When C6H12K2MnN8O16 (P-1) is calculated with r²SCAN+U+rVV10, the second-order elastic constant C45 is -1.4 GPa, the second-order elastic constant C46 is -4.5 GPa and the second-order elastic constant C56 is -0.3 GPa.
We ran HSE on C21H19N3O4 (P1) and found that its computed direct gap Eg^dir is 4.03 eV and its computed E_gap with SO coupling is 4.01 eV.
We ran r²SCAN on BiCuHf₂ (P2₁/m) and found that its mean Bader basin volume V_Bader of Hf is 16.8 Å³, its mean Bader basin volume V_Bader of Cu is 19.0 Å³ and its mean Bader basin volume V_Bader of Bi is 30.1 Å³.
When Fe₂Sm₂O₃Se₂ (I4/mmm) is calculated with r²SCAN shifted to the HSE06 gap (remark: 4f levels left out), the threshold energy for direct absorption of 1 per micrometer is 3.24 eV, the computed optical absorption onset relative to Eg is 0.40 eV, the threshold energy for direct absorption of 10 per micrometer is 3.29 eV, the direct-transition absorption coefficient α(589 nm) is 0.00 per μm and the ideal solar cell efficiency η (thickness L = 0.5 μm, direct absorption) is 2.4 %.
When AlZr₃Hf₃Sb₂ (P6̄2m) is calculated with r²SCAN, the N_5d(EF) of Hf in states/(eV·Hf atom) is 0.31, the N_4d(EF) of Zr in states/(eV·Zr atom) is 0.51, the N_3p(EF) of Al in states/(eV·Al atom) is 0.070, the N_5s(EF) of Sb in states/(eV·Sb atom) is 0.001 and the N_5p(EF) of Sb in states/(eV·Sb atom) is 0.053.
We ran r²SCAN on AgNi₂Sc₃ (P4/mmm) and found that its principal EFG component Vzz at the Ni site is 0.26 ×10²¹ V/m², its (Vxx − Vyy)/Vzz at the Ni site is 0.00, its modulus of the nickel nuclear quadrupole coupling e²Qq/h is 1.00 MHz, its highest ν_NQR(Ni) is 0.500 MHz, its principal EFG component Vzz at the Ag site is -1.11 ×10²¹ V/m² and its (Vxx − Vyy)/Vzz at the Ag site is 0.00.
We ran r²SCAN on PtY₄AsSe₂ (P2/m) and found that its mean atomic volume is 24.5 A^3/atom.
We ran r²SCAN on MnCr₂Si₆ (C222) and found that its distance between the nearest chromium and silicon atoms is 2.45 Å, its distance between the nearest manganese and silicon atoms is 2.46 Å and its nearest-neighbour Si–Si distance is 2.46 Å.